Relaxed structures from a DFT study of a P vacancy near the interface of Al2O3 on In-terminated InP(001)

They can include metastable forms and reference structures, such as a clean host or a free molecule. Learned potentials proposed many of the starting structures, and made any amorphous part.

A periodic cell (Al58H2In56O98P47, charge -1), relaxed in r2SCAN:
261
Lattice="11.8136 0 0 0 11.8136 0 0.3338 0.4991 31.6408" pbc="T T T"
In 6.45 5.707 0.007
In 0.511 0.13 0.078
In 8.981 3.043 0.144
O 7.871 10.841 0.118
In 2.758 3.299 0.237
In 11.508 6.276 0.169
In 6.046 0.039 0.424
In 8.907 9.213 0.897
In 2.921 9.075 0.992
P 4.494 4.767 1.538
P 7.384 1.786 1.687
P 10.259 4.648 1.69
P 1.515 1.72 1.823
P 1.331 7.412 1.839
P 7.28 7.491 1.755
P 10.619 10.781 1.841
P 4.517 10.646 2.027
In 5.858 3.279 3.136
In 8.93 0.305 3.186
In 11.78 3.198 3.187
In 3.022 6.067 3.218
In 8.807 6.093 3.246
In 11.822 9.113 3.307
In 2.935 0.325 3.389
In 5.935 8.993 3.362
P 4.491 1.791 4.73
P 10.313 1.784 4.734
P 1.489 4.628 4.681
P 7.329 4.651 4.726
P 10.309 7.592 4.697
P 7.455 10.582 4.664
P 4.367 7.591 4.764
P 1.499 10.565 4.785
In 5.944 0.231 6.163
In 11.781 0.26 6.188
In 2.943 3.188 6.215
In 8.824 3.211 6.224
In 5.877 6.128 6.222
In 11.817 6.129 6.164
In 8.866 9.094 6.194
In 2.939 9.091 6.269
P 1.456 1.715 7.67
P 7.368 1.713 7.68
P 4.393 4.668 7.689
P 10.313 4.695 7.667
P 1.434 7.607 7.683
P 7.347 7.645 7.651
P 4.442 10.594 7.657
P 10.313 10.591 7.658
In 2.928 0.224 9.148
In 11.786 3.203 9.15
In 8.811 6.169 9.144
In 11.766 9.107 9.146
In 8.839 0.237 9.166
In 5.877 3.19 9.157
In 2.906 6.13 9.17
In 5.875 9.104 9.164
P 4.417 1.689 10.604
P 10.309 1.729 10.616
P 1.426 4.676 10.64
P 7.309 4.716 10.615
P 4.387 7.613 10.613
P 10.258 7.667 10.607
P 1.428 10.574 10.614
P 7.342 10.583 10.623
In 5.897 0.25 12.134
In 11.762 0.233 12.123
In 2.942 3.159 12.067
In 8.813 3.237 12.06
In 11.729 6.195 12.08
In 2.868 9.046 12.084
In 8.778 9.111 12.138
In 5.823 6.162 12.17
P 1.434 1.743 13.549
P 7.364 1.793 13.548
P 10.257 4.715 13.534
P 4.365 10.528 13.495
P 4.313 4.659 13.601
P 1.376 7.636 13.596
P 7.337 7.616 13.632
P 10.214 10.635 13.581
In 2.256 5.57 14.938
In 2.907 12.018 14.941
In 5.873 3.242 15.047
In 11.848 3.364 15.04
In 11.55 9.013 15.028
In 8.933 0.485 15.114
In 8.865 6.15 15.138
In 5.798 9.103 15.056
P 4.579 1.473 16.397
P 4.375 7.347 16.385
P 1.329 10.579 16.355
P 7.21 10.823 16.42
P 10.604 1.697 16.634
P 7.41 4.571 16.617
P 10.421 7.47 16.681
In 2.857 8.948 17.505
In 8.766 9.146 17.459
In 3.11 2.915 17.737
In 6.263 6.456 17.884
In 8.948 2.96 18.076
In 1.961 5.439 18.254
In 6.079 0.356 18.415
O 1.493 7.487 18.361
O 7.25 8.116 18.551
In 1.097 11.681 18.62
O 1.63 1.87 18.878
O 7.802 1.393 19.131
O 4.579 3.245 19.212
O 2.735 10.304 19.154
H 9.497 4.012 19.339
O 8.62 10.197 19.369
O 3.499 5.912 19.725
O 4.383 0.66 19.769
Al 0.837 8.139 19.82
O 5.635 10.186 19.843
O 0.846 4.535 19.925
O 11.235 9.152 19.946
Al 7.136 9.266 19.892
Al 4.768 4.741 20.039
O 6.154 5.82 19.966
Al 1.18 2.826 20.279
Al 10.091 10.618 20.312
Al 4.015 10.812 20.282
O 11.661 11.595 20.266
Al 4.436 2.171 20.781
Al 7.991 1.387 20.931
O 11.81 6.993 20.898
O 11.451 2.413 21.016
O 2.27 8.268 20.955
O 6.286 2.131 21.172
Al 3.157 6.79 21.186
O 9.569 0.446 21.305
O 2.665 2.876 21.267
Al 0.492 5.429 21.386
O 7.191 8.225 21.385
Al 6.264 6.693 21.531
O 4.818 3.989 21.639
Al 10.866 8.376 21.633
O 8.551 3.028 21.724
O 9.544 9.644 21.723
Al 11.402 0.74 21.817
O 3.176 10.608 21.93
Al 10.281 3.214 22.119
O 2.172 5.611 22.128
O 4.602 6.902 22.147
O 7.342 11.913 22.137
Al 6.752 3.636 22.159
O 4.305 1.091 22.375
O 10.921 4.865 22.359
Al 2.142 9.229 22.493
O 1.264 0.878 22.571
Al 3.107 4.035 22.607
O 6.956 5.42 22.569
O 9.786 7.395 22.677
Al 8.402 8.602 22.73
O 0.336 9.104 22.669
Al 5.989 1.026 22.817
Al 8.97 11.475 22.996
Al 2.864 12.061 23.025
O 10.848 11.489 23.271
O 10.992 2.311 23.468
O 6.502 2.651 23.606
Al 10.234 5.986 23.615
O 2.852 8.075 23.698
O 1.617 3.714 23.761
O 4.15 4.728 23.898
O 8.504 9.991 23.924
Al 1.047 2.023 23.964
Al 3.805 6.541 23.985
Al 11.81 10.258 24.002
O 8.822 1.097 24.149
O 7.56 7.71 24.06
O 1.831 10.357 24.201
Al 7.223 6.009 24.262
O 8.928 5.19 24.458
O 6.156 0.401 24.596
O 2.795 1.218 24.554
O 11.697 6.344 24.57
Al 7.329 1.708 24.815
Al 1.166 5.091 24.861
O 5.288 6.832 24.879
Al 10.285 1.621 25.088
Al 2.403 8.955 25.18
Al 8.149 8.953 25.332
O 12.07 1.413 25.423
Al 5.042 4.531 25.4
O 6.777 4.761 25.439
O 2.59 5.962 25.376
O 10.999 9.568 25.406
O 6.348 9.562 25.62
O 9.431 7.602 25.773
Al 8.506 4.119 25.907
Al 11.35 7.762 25.855
O 10.197 3.309 25.981
Al 3.687 1.386 26.072
O 4.611 2.949 26.146
Al 5.402 8.154 26.062
Al 6.077 11.238 26.073
O 7.808 2.491 26.26
O 1.244 8.311 26.327
O 3.719 8.749 26.312
O 1.039 4.275 26.448
O 9.726 0.464 26.5
O 4.563 11.807 26.759
O 8.586 9.729 26.925
Al 10.265 10.519 26.885
Al 0.755 0.969 27.01
O 4.494 5.314 27.008
Al 2.617 5.086 27.141
Al 11.41 3.585 27.241
O 11.102 6.537 27.189
Al 9.335 6.644 27.246
O 6.578 7.447 27.246
O 12.067 11.166 27.238
O 2.393 1.439 27.322
O 8.66 5.044 27.446
O 6.931 12.086 27.42
Al 8.421 1.286 27.601
Al 2.594 8.094 27.703
Al 4.811 3.637 27.901
O 11.54 1.993 28.053
O 1.93 6.434 28.092
Al 5.56 6.32 28.255
Al 7.67 8.855 28.274
O 3.071 3.798 28.38
O 10.818 9.421 28.423
O 4.164 7.559 28.49
Al 5.38 12.166 28.537
O 4.885 2.071 28.64
O 6.165 4.619 28.633
Al 12.094 6.139 28.555
O 6.104 9.677 28.645
O 8.852 7.469 28.674
O 8.576 2.678 28.771
O 11.677 4.435 28.816
O 2.009 9.521 28.827
Al 0.415 10.363 28.773
Al 7.892 4.257 28.91
Al 3.066 1.923 28.957
O 9.212 12.124 29.05
O 3.685 11.943 29.348
Al 10.661 1.224 29.422
Al 5.166 8.546 29.563
Al 10.026 8.397 29.687
O 11.491 7.119 29.806
O 8.492 9.543 29.782
O 6.098 7.075 29.923
O 11.798 11.712 29.892
Al 3.02 10.494 29.963
Al 8.037 11.209 30.002
O 6.44 12.028 30.016
O 1.738 2.159 30.15
Al 0.564 3.496 30.179
O 8.121 4.842 30.612
O 10.91 2.487 30.726
O 4.157 9.353 30.707
H 4.278 2.96 30.897
O 1.278 4.747 31.195
O 10.37 8.422 31.442
O 2.093 10.819 31.412

A periodic cell (Al58H2In56O98P47, net moment 1 μB), relaxed in r2SCAN:
261
Lattice="11.8136 0 0 0 11.8136 0 0.3338 0.4991 31.6408" pbc="T T T"
In 0.51 0.141 0.066
In 8.979 3.056 0.138
O 7.879 10.855 0.113
In 2.752 3.314 0.228
In 11.509 6.286 0.161
In 6.052 0.047 0.423
In 8.913 9.226 0.893
In 2.923 9.084 0.983
P 4.498 4.775 1.538
P 7.39 1.794 1.688
P 10.265 4.655 1.688
P 1.521 1.727 1.819
P 1.337 7.419 1.838
P 7.287 7.5 1.751
P 10.626 10.792 1.84
P 4.522 10.652 2.025
In 5.868 3.29 3.13
In 8.939 0.316 3.183
In 11.788 3.205 3.182
In 3.037 6.083 3.214
In 8.817 6.105 3.238
In 11.832 9.122 3.299
In 2.945 0.338 3.381
In 5.946 9.002 3.356
P 4.505 1.8 4.729
P 10.325 1.789 4.739
P 1.505 4.639 4.676
P 7.343 4.661 4.726
P 10.322 7.602 4.697
P 7.467 10.591 4.667
P 4.384 7.603 4.774
P 1.511 10.575 4.784
In 5.96 0.243 6.158
In 11.795 0.263 6.184
In 2.963 3.205 6.203
In 8.835 3.22 6.219
In 5.903 6.142 6.221
In 11.838 6.141 6.151
In 8.883 9.106 6.188
In 2.958 9.113 6.266
P 1.473 1.73 7.662
P 7.381 1.722 7.691
P 4.42 4.677 7.691
P 10.337 4.704 7.661
P 1.455 7.619 7.682
P 7.379 7.653 7.664
P 4.459 10.615 7.67
P 10.334 10.591 7.672
In 2.952 0.264 9.142
In 11.801 3.207 9.131
In 8.86 6.182 9.142
In 8.858 0.245 9.161
In 5.893 3.199 9.162
In 2.942 6.151 9.151
In 5.901 9.117 9.155
In 11.786 9.099 9.15
P 4.405 1.74 10.642
P 10.336 1.739 10.623
P 1.452 4.687 10.619
P 7.355 4.723 10.614
P 4.42 7.62 10.617
P 1.454 10.595 10.599
P 7.367 10.591 10.629
P 10.325 7.63 10.652
In 11.785 0.222 12.101
In 5.909 0.276 12.105
In 2.928 3.236 12.103
In 8.842 3.248 12.055
In 5.874 6.168 12.15
In 11.831 6.163 12.125
In 2.901 9.076 12.052
In 8.82 9.103 12.11
P 7.378 1.805 13.539
P 4.389 10.553 13.476
P 1.458 1.744 13.584
P 4.356 4.7 13.628
P 10.321 4.697 13.604
P 7.388 7.612 13.62
P 1.429 7.684 13.61
P 10.236 10.627 13.572
In 11.406 2.836 14.922
In 11.576 9.033 15.046
In 5.903 9.185 14.989
In 2.941 11.996 14.974
In 8.83 0.37 15.086
In 5.884 3.229 15.051
In 2.836 6.142 15.138
In 8.893 6.17 15.168
P 4.613 1.457 16.407
P 1.327 10.606 16.381
P 4.574 7.571 16.486
P 7.215 10.794 16.47
P 7.429 4.563 16.608
P 10.445 1.472 16.747
P 10.458 7.477 16.697
In 2.855 8.997 17.543
In 8.815 9.153 17.506
In 3.076 2.858 17.726
In 6.373 6.433 17.933
In 8.882 2.938 18.108
In 1.901 5.455 18.142
O 1.496 7.531 18.339
In 6.056 0.349 18.45
O 7.309 8.114 18.594
In 1.081 11.656 18.683
O 1.585 1.852 18.867
O 7.766 1.392 19.152
O 4.541 3.247 19.187
O 2.736 10.319 19.184
H 9.535 4.001 19.304
O 8.609 10.24 19.374
O 3.452 5.907 19.65
O 4.354 0.672 19.771
Al 0.81 8.148 19.801
O 5.639 10.216 19.829
O 0.819 4.545 19.854
O 11.22 9.179 19.924
Al 7.143 9.287 19.914
Al 4.719 4.744 20.013
O 6.121 5.815 19.965
Al 1.146 2.837 20.253
Al 10.075 10.648 20.337
Al 4.014 10.828 20.312
O 11.638 11.615 20.308
Al 4.4 2.183 20.786
O 11.765 6.995 20.85
O 2.238 8.264 20.936
Al 7.957 1.394 20.956
O 11.421 2.434 20.999
Al 3.116 6.774 21.135
O 6.251 2.142 21.174
O 2.627 2.881 21.246
O 9.538 0.461 21.324
Al 0.453 5.427 21.332
O 7.156 8.234 21.394
Al 6.227 6.701 21.533
O 4.772 3.996 21.615
Al 10.841 8.377 21.617
O 8.519 3.043 21.716
O 9.517 9.634 21.707
Al 11.372 0.778 21.861
O 3.169 10.597 21.938
Al 10.251 3.226 22.11
O 2.129 5.6 22.074
O 4.555 6.894 22.105
O 7.304 11.92 22.145
Al 6.717 3.645 22.16
O 10.898 4.872 22.336
O 4.269 1.088 22.373
Al 2.121 9.217 22.481
O 1.248 0.881 22.578
Al 3.066 4.044 22.591
O 6.917 5.427 22.564
O 9.767 7.394 22.664
Al 8.385 8.602 22.733
O 0.313 9.103 22.652
Al 5.95 1.032 22.831
Al 8.937 11.492 23.016
Al 2.836 12.043 23.042
O 10.816 11.488 23.282
O 10.97 2.286 23.434
O 6.465 2.66 23.607
Al 10.213 5.989 23.607
O 2.826 8.072 23.687
O 1.592 3.72 23.753
O 4.123 4.732 23.88
O 8.485 9.995 23.919
Al 1.048 2.025 23.971
Al 3.78 6.544 23.98
Al 11.787 10.253 23.994
O 8.788 1.119 24.149
O 7.548 7.714 24.058
O 1.812 10.359 24.183
Al 7.192 6.018 24.26
O 8.902 5.191 24.44
O 6.127 0.411 24.602
O 2.776 1.216 24.561
O 11.676 6.345 24.562
Al 7.294 1.722 24.825
Al 1.144 5.096 24.859
O 5.275 6.845 24.851
Al 10.264 1.625 25.083
Al 2.385 8.956 25.17
Al 8.134 8.956 25.333
O 12.05 1.43 25.419
Al 5.019 4.515 25.383
O 6.753 4.761 25.427
O 2.572 5.966 25.364
O 10.982 9.567 25.4
O 6.335 9.567 25.612
O 9.415 7.603 25.767
Al 8.489 4.128 25.897
Al 11.333 7.764 25.85
O 10.182 3.317 25.962
Al 5.388 8.158 26.049
Al 3.672 1.379 26.079
O 4.597 2.94 26.137
Al 6.061 11.238 26.077
O 7.79 2.503 26.265
O 1.228 8.315 26.317
O 3.704 8.75 26.297
O 1.023 4.277 26.442
O 9.708 0.468 26.488
O 4.546 11.8 26.764
O 8.572 9.734 26.922
Al 10.251 10.523 26.881
Al 0.736 0.977 27.007
O 4.479 5.311 26.989
Al 2.603 5.087 27.136
Al 11.39 3.592 27.233
O 11.087 6.539 27.183
Al 9.32 6.648 27.243
O 6.566 7.447 27.229
O 12.049 11.172 27.228
O 2.375 1.44 27.324
O 8.646 5.047 27.437
O 6.917 12.093 27.416
Al 8.409 1.29 27.598
Al 2.58 8.099 27.694
Al 4.799 3.638 27.892
O 11.521 2 28.045
O 1.916 6.439 28.083
Al 5.549 6.321 28.24
Al 7.658 8.86 28.272
O 3.06 3.801 28.372
O 10.805 9.427 28.418
Al 12.081 6.143 28.549
O 4.153 7.56 28.474
Al 5.369 12.167 28.54
O 4.873 2.074 28.633
O 6.154 4.621 28.621
O 6.09 9.681 28.633
O 8.839 7.473 28.67
O 8.576 2.682 28.77
O 11.665 4.439 28.81
O 1.996 9.528 28.817
Al 0.402 10.371 28.766
Al 7.882 4.259 28.903
Al 3.055 1.926 28.954
O 9.203 12.124 29.039
Al 10.645 1.235 29.418
O 3.675 11.95 29.351
Al 5.152 8.548 29.55
Al 10.016 8.402 29.683
O 11.477 7.121 29.801
O 8.478 9.546 29.781
O 6.087 7.079 29.911
O 11.789 11.723 29.884
Al 3.007 10.496 29.956
Al 8.033 11.214 29.999
O 6.434 12.029 30.016
O 1.73 2.168 30.15
Al 0.555 3.506 30.173
O 8.112 4.846 30.605
O 10.903 2.494 30.725
O 4.146 9.354 30.697
H 4.275 2.99 30.882
O 1.27 4.757 31.19
O 10.371 8.433 31.438
O 2.085 10.822 31.409
In 6.78 6.218 31.635

A periodic cell (Al58H2In56O98P47, charge +1), relaxed in r2SCAN:
261
Lattice="11.8136 0 0 0 11.8136 0 0.3338 0.4991 31.6408" pbc="T T T"
In 6.452 5.699 -0.001
In 0.501 0.135 0.062
O 7.9 10.853 0.094
In 8.984 3.044 0.151
In 2.752 3.293 0.208
In 11.506 6.28 0.16
In 6.066 0.027 0.416
In 8.915 9.22 0.891
In 2.929 9.075 0.995
P 4.52 4.728 1.548
P 7.416 1.756 1.707
P 10.293 4.629 1.701
P 1.548 1.698 1.819
P 1.361 7.385 1.846
P 7.317 7.468 1.766
P 10.646 10.757 1.858
P 4.558 10.616 2.036
In 5.896 3.249 3.144
In 8.967 0.277 3.204
In 11.822 3.17 3.188
In 3.067 6.042 3.22
In 8.847 6.069 3.251
In 0.043 9.081 3.312
In 2.977 0.303 3.381
In 5.976 8.96 3.37
P 1.554 4.579 4.7
P 7.388 4.608 4.746
P 10.367 7.545 4.725
P 7.509 10.533 4.697
P 4.547 1.742 4.752
P 10.377 1.737 4.76
P 4.431 7.544 4.795
P 1.559 10.524 4.795
In 6.001 0.181 6.178
In 11.849 0.205 6.201
In 3.008 3.135 6.231
In 8.886 3.163 6.231
In 0.077 6.08 6.169
In 5.953 6.084 6.241
In 8.929 9.043 6.213
In 3.008 9.057 6.274
P 1.544 1.634 7.714
P 7.447 1.647 7.713
P 4.478 4.607 7.72
P 10.406 4.623 7.691
P 1.523 7.551 7.705
P 7.443 7.574 7.708
P 4.521 10.532 7.707
P 10.405 10.513 7.701
In 3.011 0.144 9.198
In 8.925 0.162 9.172
In 5.958 3.121 9.17
In 11.875 3.128 9.158
In 3.008 6.085 9.175
In 8.94 6.099 9.168
In 5.962 9.035 9.191
In 11.861 9.021 9.175
P 7.437 4.629 10.64
P 4.484 1.649 10.662
P 10.426 1.626 10.655
P 1.515 4.626 10.655
P 4.495 7.529 10.677
P 10.425 7.535 10.697
P 1.547 10.434 10.697
P 7.46 10.493 10.668
In 8.925 3.137 12.051
In 3.031 3.184 12.087
In 8.923 9.001 12.134
In 11.869 11.918 12.131
In 5.986 11.993 12.109
In 5.971 6.074 12.175
In 11.926 6.097 12.2
In 2.961 8.882 12.195
P 4.462 10.466 13.497
P 1.563 1.668 13.557
P 7.493 1.684 13.556
P 4.477 4.595 13.637
P 10.385 4.598 13.633
P 7.501 7.517 13.669
P 10.379 10.452 13.651
P 1.604 7.378 13.857
In 11.579 2.792 14.894
In 5.96 3.082 15.037
In 5.953 9.068 14.982
In 3.08 11.989 14.966
In 11.856 8.963 15.13
In 8.887 11.994 15.059
In 8.877 5.951 15.189
In 2.968 5.658 15.463
P 1.44 10.698 16.415
P 4.589 1.514 16.488
P 4.58 7.477 16.468
P 7.2 10.744 16.463
P 10.363 1.551 16.699
P 7.357 4.533 16.671
P 10.421 7.42 16.711
In 3.033 3.279 17.475
In 2.971 9.026 17.488
In 8.787 9.157 17.552
In 6.321 6.461 18.005
In 0.437 0.495 18.187
In 8.82 3.009 18.158
O 1.408 7.958 18.42
In 6 0.406 18.469
O 1.449 2.295 18.571
O 7.309 8.134 18.643
In 11.811 6.47 18.672
O 7.771 1.422 19.121
O 4.386 3.385 19.089
H 9.7 4.106 19.178
O 2.684 10.157 19.305
O 8.624 10.285 19.351
O 3.414 6.071 19.64
O 4.254 0.713 19.741
O 0.624 4.773 19.817
Al 1.295 9.085 19.77
O 5.627 10.306 19.809
Al 7.131 9.35 19.942
Al 4.582 4.86 19.979
O 6.089 5.822 19.994
O 11.388 9.395 20.023
Al 1.067 3.067 20.113
O 11.564 11.861 20.09
Al 10.087 10.745 20.327
Al 3.962 10.877 20.329
Al 4.31 2.278 20.694
O 11.559 6.998 20.717
Al 7.928 1.458 20.936
O 11.395 2.571 20.94
O 6.205 2.213 21.074
O 2.517 3.005 21.138
Al 3.053 6.843 21.122
O 2.191 8.344 21.111
O 9.518 0.517 21.306
Al 0.381 5.541 21.417
O 7.111 8.282 21.399
O 8.491 3.109 21.648
O 4.689 4.031 21.557
Al 6.16 6.75 21.553
Al 10.89 8.442 21.571
O 9.499 9.649 21.631
Al 11.356 0.899 21.811
O 3.158 10.663 21.985
Al 10.215 3.307 22.098
Al 6.644 3.709 22.096
O 2.054 5.676 22.084
O 4.492 6.942 22.135
O 7.268 11.983 22.095
O 4.219 1.219 22.307
O 10.852 4.936 22.404
O 1.226 0.944 22.529
Al 3.006 4.101 22.556
O 6.859 5.466 22.561
Al 2.123 9.28 22.642
O 9.8 7.47 22.677
Al 8.396 8.627 22.709
O 0.303 9.113 22.701
Al 5.902 1.095 22.771
Al 8.921 11.535 22.987
Al 2.825 12.156 22.989
O 10.812 11.506 23.203
O 10.941 2.296 23.37
O 6.446 2.694 23.532
O 1.555 3.756 23.733
Al 10.17 6.078 23.67
O 4.091 4.762 23.848
O 2.84 8.123 23.794
Al 1.014 2.061 23.948
O 8.479 10.03 23.883
Al 3.769 6.579 23.984
O 7.546 7.738 24.035
Al 11.742 10.283 24.005
O 8.762 1.152 24.111
O 1.765 10.372 24.244
Al 7.141 6.049 24.265
O 8.859 5.227 24.446
O 6.084 0.449 24.543
O 2.746 1.26 24.529
O 11.672 6.388 24.582
Al 7.257 1.759 24.771
Al 1.124 5.122 24.867
O 5.273 6.859 24.857
Al 10.229 1.647 25.065
Al 2.367 9.003 25.264
Al 8.127 8.982 25.308
O 12.015 1.436 25.382
Al 4.974 4.543 25.37
O 6.712 4.762 25.409
O 2.565 5.965 25.378
O 10.952 9.593 25.413
O 6.317 9.586 25.587
O 9.409 7.608 25.748
O 10.156 3.332 25.935
Al 8.449 4.142 25.883
Al 11.326 7.793 25.877
Al 6.03 11.265 26.024
Al 3.645 1.399 26.056
O 4.565 2.959 26.112
Al 5.375 8.18 26.06
O 7.761 2.507 26.225
O 0.996 4.281 26.437
O 1.207 8.336 26.383
O 3.698 8.759 26.369
O 9.681 0.477 26.451
O 4.516 11.81 26.717
O 8.553 9.735 26.911
Al 10.224 10.539 26.891
Al 0.707 0.987 26.978
O 4.464 5.319 26.996
Al 2.586 5.085 27.139
Al 11.356 3.601 27.224
O 11.067 6.54 27.184
Al 9.301 6.649 27.228
O 6.543 7.456 27.236
O 12.024 11.187 27.233
O 2.348 1.443 27.297
O 8.622 5.049 27.428
O 6.89 12.095 27.379
Al 8.383 1.289 27.564
Al 2.571 8.087 27.752
Al 4.787 3.639 27.88
O 11.492 2.003 28.023
O 1.9 6.425 28.099
Al 5.535 6.321 28.254
Al 7.641 8.858 28.265
O 3.045 3.79 28.361
O 10.792 9.426 28.414
Al 12.059 6.136 28.548
O 4.136 7.538 28.533
Al 5.36 12.157 28.52
O 4.858 2.064 28.601
O 6.14 4.619 28.625
O 6.073 9.681 28.634
O 8.558 2.673 28.737
O 8.827 7.473 28.657
O 11.642 4.433 28.808
O 1.98 9.526 28.849
Al 0.389 10.372 28.764
Al 3.04 1.918 28.93
Al 7.869 4.249 28.898
O 9.195 12.11 28.997
O 3.664 11.941 29.326
Al 10.629 1.23 29.401
Al 5.155 8.546 29.571
Al 10.004 8.396 29.677
O 11.464 7.114 29.802
O 8.466 9.539 29.773
O 6.105 7.082 29.923
O 11.771 11.719 29.889
Al 3.005 10.499 29.968
Al 8.033 11.209 29.981
O 6.435 12.032 30.002
O 1.72 2.156 30.137
Al 0.546 3.496 30.163
O 8.112 4.82 30.608
O 10.891 2.484 30.714
O 4.151 9.365 30.711
H 4.28 2.99 30.855
O 1.266 4.738 31.189
O 10.364 8.426 31.434
O 2.099 10.832 31.431
